According to vdW-DF2, S substituting for Se (site 3 of 3) in a sheet of As2Se3 (1 in 18) has a conduction band minimum below the vacuum level of 4.57 eV.

According to r2SCAN, the zinc blende GaP(110) surface in F-43m (21.1 Å thick film) has a conduction band minimum below the vacuum level of 4.19 eV. When it is measured, the electron affinity is 3.45 eV (single crystal, (110) face, cleaved surface, approximate preliminary value, photoemission).

According to r2SCAN+D3(BJ), a sheet of Janus SnSSe in P3m1 (4 layers) (remark: doubtful) has a conduction band minimum below the vacuum level of 5.09 eV.

At the PBE level, the (11-20) surface of Al2NP in R3m (7.0 Å film) shows a conduction band minimum below the vacuum level of 3.94 eV.

At the HSE06 level, a (10-10) thin film of Li3LaBi2 (approximately 12 Å thick) (remark: doubtful: the step to a band edge, which was taken from another method's bands, may not hold here) shows a conduction band minimum below the vacuum level of 3.59 eV.

At the LDA level, the hexagonal diamond Si(11-20) surface (5.7-Å-thick slab passivated with hydrogen) shows a conduction band minimum below the vacuum level of 3.30 eV.

According to RPBE, the rock salt GeTe(100) surface in Fm-3m (6.0 Å thick film) has a conduction band minimum below the vacuum level of 3.36 eV. When GeTe (R3m) is measured, the electron affinity is 4.2 eV (2e+20 carriers per cm³, from Al-Al2O3-GeTe junction, tunnelling).

At the PBEsol level, a sheet of In6TeSe3S2 (remark: doubtful) shows a conduction band minimum below the vacuum level of 4.48 eV.